DFT results

θ-Fe4Al13 (C2/m) by revPBE => formation energy from the elements -0.31 eV per atom
rocksalt SrTe by LDA => formation energy from the elements -1.78 eV per atom